Simulation summary

| compound | symmetry | system | theory | cubic forces at classical thermal displacements percent of harmonic | four phonon percent of heat carrying phonons scattering | tunnelling percent of conductivity |
|---|---|---|---|---|---|---|
| AgCuPSe4 | I-4 | at 300 K | r2SCAN+rVV10 | 23 | 27 | 15 |
| Sn2Cd2SbP3 | C2, #5 | evaluated at temperature T = 300 K | r2SCAN+rVV10 | 18 | 15 | 1 |
| SrLaCoO4 | I4mm | at 600 K | r2SCAN+U | 21 | 10 | 13 |
| AlNa3K6Sb4 | P63/mmc, #194 | evaluated at temperature T = 300 K | r2SCAN+rVV10 | 26 | 9 | 21 |
| VAsO4 | P21/c | at 300 K | r2SCAN | 16 | 34 | 41 |
| open-framework Si (Si24) | Cmcm | at 300 K | r2SCAN | 14 | 5 | 0.00 |
| SnMnCu2Te3S | Cm, #8 | evaluated at temperature T = 300 K | r2SCAN+rVV10 | 24 | 17 | 1 |
| SnRb4O4 | P-1, #2 | evaluated at temperature T = 300 K | r2SCAN | 23 | 15 | 36 |